When CuAl2-type dimolybdenum boride (r2SCAN-relaxed structure) is calculated with DFT (PBEsol) (remark: the lattice has imaginary phonons at 295 K in one or more functionals), the ρλ along the a axis at constant λ is 8.08 ×10⁻¹⁶ Ω m², the ρ₀λ product along c (constant mean free path approximation) is 6.28 ×10⁻¹⁶ Ω m² and the ρλ product (constant mean free path, from the direction-averaged conductivity) is 7.37 ×10⁻¹⁶ Ω m².
When hfac* → CF$_{3}$C(O)CC(CF$_{3}$)O* + H* on the Ir(111) surface (hfac: hexafluoroacetylacetonate) is calculated with harmonic transition-state theory on RPBE//rev-vdW-DF2, the log10 of the forward rate constant in s⁻¹ at 200 °C is 7.9, the log10 of the forward rate constant in s⁻¹ at 300 °C is 8.9, the log10 of the forward rate constant in s⁻¹ at 400 °C is 9.6 and the log10 of the reverse rate constant in s⁻¹ at 300 °C, per site at unit coverages is 3.5.
We ran PBE0-D3(BJ)//ωB97X-D3(BJ) on the gas-phase dissociative electron attachment e⁻ + ZrCl2Br → ZrClBr + Cl⁻ (remark: not checked against measurements) and found that its 0 K thermochemical threshold energy is 1.68 eV.
When the gas-phase dissociative ionization e⁻ + InH(OMe) → InH⁺ + OCH3 + 2 e⁻ is calculated with r2SCAN-D4//ωB97X-D3(BJ) (remark: not checked against measurements), the 0 K thermochemical threshold energy is 9.75 eV.
When H–I bond cleavage in adsorbed HI, leaving H* and I*, on Al$_{3}$Ti(110) with Al termination is calculated with harmonic transition-state theory on optB88-vdW//rev-vdW-DF2 (remark: the same calculation in rev-vdW-DF2 missed its lab check on barriers; the saddle has no imaginary mode on a rigid slab), the log10 of the forward rate constant in s⁻¹ at 200 °C is 12.4, the log10 of the forward rate constant in s⁻¹ at 300 °C is 12.3, the log10 of the forward rate constant in s⁻¹ at 400 °C is 12.3, the log10 of the reverse rate constant in s⁻¹ at 300 °C, per site at unit coverages is 0.7 and the log₁₀ of the surface reaction probability per collision from the gas phase at 300 °C is -0.1.
We ran DFT (r2SCAN) on an O vacancy occupied by a single H atom in amorphous In-Ga-Zn-O (In:Ga:Zn = 3:2:1) (0 charge state, H–Ga and H–In bond lengths 1.76 and 1.84 Å, shortest H···O distance 2.30 Å) (remark: a learned potential made the glass) and found that its net atomic charge of H from Bader analysis is -0.46 e.
We ran LC-ωPBE-D3(BJ)/SMD//B3LYP-D4 on aqueous-phase rupture of the Ti–N linkage in TiF$_{3}$-NH$_{2}$, a molecular model of surface-oxidised titanium nitride, by HF together with H$_{3}$O⁺ (reactants plus 3 explicit H2O, preformed etchant complex conc. 1 M, incoming group attaches to the metal first) (remark: this method missed its lab check; includes the metal's uptake of water; the metal may hold too few waters) and found that its ΔG$_{RC}$ relative to isolated reactants (T = 25 °C) is -97.0 kJ mol⁻¹, its Gibbs free energy of the first transition state (Ti-F bond formation and H transfer) relative to the separated reactants at 25 °C is -55.6 kJ mol⁻¹, its Gibbs energy with respect to the infinitely separated reactants of the intermediate with the bond intact and a new group other than water coordinated to the metal at 25 °C is -119.9 kJ mol⁻¹, its ΔG(separated reactants → TS2) for Ti–N bond cleavage with transfer of hydrogen at 25 °C is -56.9 kJ mol⁻¹ and its relative Gibbs energy of the post-reaction complex (25 °C, separated reactants as zero) is -167.9 kJ mol⁻¹.
We ran rev-vdW-DF2 on the reaction ZrBr4* → ZrBr3* + Br* on Si-terminated ZrSi2(021) (axes c < a < b) and found that its TS Zr···Br distance (bond cleavage) is 3.45 angstrom, its ν‡ (magnitude of the imaginary frequency, fixed slab) is 38 1/cm, its net Bader charge of the adsorbate at the transition state is -0.47 e and its ZPE correction to the forward barrier is -0.01 eV.
We ran rev-vdW-DF2//r2SCAN+rVV10 on the removal of one surface atom as SiF4(g) on initially bare Si(100), with buckled dimers (p(2×2)), after adsorbing 6.8 HF per nm² (1.18 nm² cell) (remark: not checked against measurements; a rebuilt layer, which a real surface needn't reach; an upper bound) and found that its ΔE$_{removal}$ at the most favorable site found, with any ligands drawn from the surface is 2.57 eV.
When an N atom (in C8H24N4Ta; bonded to 2 C and Ta) of reacted Ta(NMe2)5 (split into C8H24N4Ta (on W) and C2H6N (on W)) on bare W(110) slab (coverage 0.88 × 10¹⁴ cm⁻²) is calculated with RPBE ΔSCF on r2SCAN+rVV10 geometries (remark: its lab check passed, but had no case like this; other products may be lower; the hole is probably overscreened in this small cell; a charge-transfer final state, so the main line may lie higher), the N 1s BE (vs. E$_{F}$, one-point calibration to experiment) is 398.08 eV.
We ran r2SCAN+rVV10 on the reaction GeCl4 → GeCl3* + Cl* on bare Si$_{0.5}$Ge$_{0.5}$(100) slab whose surface dimers are buckled with p(2×2) periodicity (lateral cell area: 1.22 nm²) (remark: not checked against measurements; one random arrangement of the alloy) and found that its reaction energy from the separated reactants to the adsorbed products, with the surface annealed is -3.09 eV.
When the gas-phase dissociative electron attachment e⁻ + MnMe2 → MnMe + CH3⁻ is calculated with CCSD(T)//ωB97X-D3(BJ) (remark: not checked against measurements; a ground state's spin is unsure), the 0 K thermochemical threshold energy is 2.71 eV.
When aqueous Zr–N bond cleavage by H2O in Zr(OH)$_{3}$-NHZr(OH)$_{3}$ (oxidized Zr nitride surface cluster) (hydrolyzed in pure water, 3 more waters included explicitly) is calculated with ωB97M-V/C-PCM//B3LYP-D4 (remark: this method missed its lab check; includes the metal's uptake of water; the metal may hold too few waters; forms with a further bridge, which can be much lower, were left out), the ΔG$_{RC}$ relative to isolated reactants (T = 25 °C) is -179.0 kJ mol⁻¹ and the relative Gibbs energy of the post-reaction complex (25 °C, separated reactants as zero) is -242.3 kJ mol⁻¹.
We ran rev-vdW-DF2//r2SCAN+rVV10 on the reaction [C2F3O2]* + Hf(NMe2)4 → NMe2* + [C2F3O2]Hf(NMe2)3 (Hf(NMe2)4 = tetrakis(dimethylamido)hafnium) at a full inhibitor layer of CF3COOH (bound by CF3COOH + NH2* → C2O2F3* + NH3; 3.4 per nm²) on amorphous Si$_{3}$N$_{4}$, surface groups: 4.3 NH$_{2}$/nm² + 4.3 NH/nm² (lateral cell area: 1.16 nm²) (remark: not checked against measurements; its edge-sharing tetrahedra may be unusually reactive; one patch of a glass that a learned potential made; the slab has a lower form) and found that its energy change of reaction from isolated reactants to adsorbed products is -1.35 eV and its overall reaction energy, separated reactants to separated products is -0.97 eV.
When Zn on Rh's site next to a vacancy of Rh in Rh (space group Fm-3m) (in the lowest form on its migration path) is calculated with RPBE (remark: a rival form or path lies close; the same calculation in PBEsol missed its lab check), the lowest eigenvalue of the elastic dipole tensor (positive for lattice expansion) is -6.9 eV, the intermediate eigenvalue of the elastic dipole tensor (positive for lattice expansion) is -6.5 eV and the largest principal value of the elastic dipole tensor (positive for lattice expansion) is -6.0 eV.
We ran DFT (r2SCAN) on an O atom (bonded to 2 In and 2 Zn; 3.13 Å from the defect) at an O vacancy holding two H (charge 0; as two H on metals; the missing O was bonded to 2 In and 2 Zn; nearest metals Zn at 2.0 Å, In at 2.1 Å, In at 2.2 Å, Zn at 2.5 Å and Zn at 3.4 Å) in amorphous phase of In-Ga-Zn-O with 2:1:1 cation stoichiometry (remark: such values missed their lab check; a learned potential made the glass; the sign means little, as η is near 1) and found that its C_Q (e²qQ/h) of ¹⁷O is 2.09 MHz and its electric field gradient asymmetry parameter is 0.96.
When Ag(111) under 3% of biaxial tension is calculated with r2SCAN+rVV10, the electron work function is 4.41 eV.
When (dimethylamino)trimethylsilane adsorbed on amorphous HfO$_{2}$ with 6.7 × 10¹⁴ F atoms/cm² (supercell area 1.19 nm², p$_{gas}$ = 10 Pa) is calculated with transition-state theory on ωB97M-V//r2SCAN+rVV10 (remark: not checked against measurements; one patch of a glass that a learned potential made; the slab has a lower form), the log₁₀ of the equilibrium fractional surface coverage of the undissociated molecule at 250 °C, reactions excluded is -0.5.
When InAu$_{3}$ (space group Pmmn) (top-surface normal (111), J in the surface plane, J ⊥ [10$\bar{1}$], single crystal, p = 0, b > a setting) is calculated with r2SCAN + a Boltzmann size-effect model (remark: not checked against measurements; its bulk resistivity comes from a calculation that missed its lab check), the 295 K resistivity of a square nanowire, 5 nm × 5 nm cross-section is 31.7 uOhm cm, the 295 K resistivity of a square nanowire, 10 nm × 10 nm cross-section is 21.3 uOhm cm and the 295 K resistivity of a square nanowire, 20 nm × 20 nm cross-section is 16.2 uOhm cm.
We ran r2SCAN on r2SCAN+rVV10 geometries on a C atom (bonded to 3 H and C; one of 3 alike) of intact adsorbed AlEt3 on α-SiO$_{2}$(0001) (quartz) with 9.7 geminal Si–OH groups per nm² (coverage 0.70 × 10¹⁴ cm⁻²) and found that its Bader effective charge of carbon in the ground state is 0.03 e, its Bader charge of C with the core hole (hole charge included) is -1.10 e, its change in adsorbate Bader electron population from the ground state to the core-hole state (overestimates electron transfer) is 0.05 and its range of initial-state C 1s core-level shifts among like atoms (max − min) is 0.26 eV.
When Ti impurity at the bcc-Mo Σ13(431)[$\bar{1}$11] STGB (area per solute atom of 1.01 nm²) is calculated with RPBE (remark: the same calculation in r2SCAN missed its lab check), the minimum segregation energy over all sites, relative to a substitutional site in bulk Mo (negative if bound) is -0.05 eV.
We ran optB86b-vdW on r2SCAN geometries on a Co$_{i}$ center in dimolybdenum carbide (space group Pbcn) (remark: not checked against measurements) and found that its heat of solution of Co from bulk cobalt is 3.20 eV.
When a Ga atom (neighbours O at 1.90, 1.92, 1.94, 1.97 and 2.02 Å; nearest metal Ga at 2.83 Å) in amorphous InGaZnO$_{4}$ generated with a cooling rate of 270 K/ps (no defects, quench #6) is calculated with HSE06 ΔSCF on r2SCAN geometries (remark: not checked against measurements; a learned potential made the glass), the gallium 2p core-level binding energy minus its mean value in the film without defects is 0.15 eV.
We ran LAK + Landauer transport on the (501) symmetric tilt boundary with tilt axis [010] in C11b WSi$_{2}$ (remark: the same calculation in r2SCAN missed its lab check on pure metals' clean boundaries; sensitive to the cell, as the crystal has few channels) and found that its area-normalized resistance is 8.69 fΩ m², its average electron reflection coefficient is 52.6 % and its ballistic Landauer conductance per unit area is 0.06055 ×10¹⁵ S/m².